First-principles data

The reaction C4H10N* → C4H9N + H* at a full inhibitor layer of butylamine (bound by BuNH2 → C4H10N* + ½ H2; 5.9 per nm²) on bare Mo(110) (1.54 nm² cell) was studied in optB88-vdW//r2SCAN+rVV10 (remark: r2SCAN+rVV10 missed its lab check on layers' densities and losses), where its ΔE_rxn (adsorbed products) equals -0.06 eV, its reaction energy including product desorption equals 1.99 eV and its energy of desorption of the volatile product equals 2.05 eV.